1. Mo5HfGe2 (P-4m2): optB88-vdW formation energy per atom -0.1 eV/atom
2. Sn2TiS2Se4 (C2/m): rVV10 formation energy per atom -0.6 eV/atom
3. VTi2Si2Ge (Cmmm): HSE (remark: doubtful: it includes the strain energy of another functional's geometry) formation energy per atom -0.5 eV/atom
4. Al9NiTi2 (P-1): optB86b-vdW (remark: doubtful: it includes the strain energy of another functional's geometry) formation energy per atom -0.2 eV/atom
5. AlIn4Sb3As2 (Imm2): GGA-PBEsol formation energy per atom -0.1 eV/atom
6. InLa2Si (P4/mmm): GGA-PBEsol formation energy per atom -0.6 eV/atom
7. CuZnV4C2 (P-6m2): SCAN (remark: doubtful: it includes the strain energy of another functional's geometry) formation energy per atom -0.3 eV/atom
8. V3W2 (Fmmm): HSE formation energy per atom 0.0 eV/atom
9. ZrWGe2 (P-6m2): LDA formation energy per atom -0.2 eV/atom
10. NbVP2 (Pmc21): PET-MAD-S 1.6 (machine-learned potential) formation energy per atom -0.9 eV/atom
11. Hg2MgZn3S4Se2 (Pm): r²SCAN formation energy per atom -0.8 eV/atom
12. Nb5TaNa2O16 (P1): SevenNet-0 (machine-learned potential) formation energy per atom -2.6 eV/atom
13. NiZnGa (P42/mmc): LDA formation energy per atom -0.3 eV/atom
14. Ba4AsP (P4/mmm): r²SCAN formation energy per atom -1.1 eV/atom
15. PbPdTi (F-43m): GGA-PBEsol formation energy per atom -0.3 eV/atom
16. In3AlSb4 (P-43m): LAK formation energy per atom -0.3 eV/atom